DFT results

When the initial uptake of MoO2Br2 with no inhibitor on bare TiSi2(001) (C54 phase) vs OH-terminated amorphous SiO2 (4.1 groups/nm²) (precursor at 10 Pa) is calculated with transition-state theory on r2SCAN+rVV10 (no better than guessing on published processes) (remark: this method missed its lab check on sticking probabilities; first steps on ideal surfaces, not a film's selectivity; one patch of a glass that a learned potential made; the limits are for a further step that takes 1 s or no time; the slab has a lower form; this approach missed its lab check on selectivity; uptake on TiSi2(001) may be too high), the lower limit of log10 of the uptake rate on TiSi2(001) over that on SiO2 (250 °C) is 2.2, the lower limit of log10 of the uptake rate on TiSi2(001) over that on SiO2 (400 °C) is 2.8, the lower limit of log10 of the uptake rate on TiSi2(001) over that on SiO2 (550 °C) is 3.2, the upper limit of log10 of the uptake rate on TiSi2(001) over that on SiO2 (250 °C) is 4.6, the upper limit of log10 of the uptake rate on TiSi2(001) over that on SiO2 (400 °C) is 4.7 and the upper limit of log10 of the uptake rate on TiSi2(001) over that on SiO2 (550 °C) is 4.7.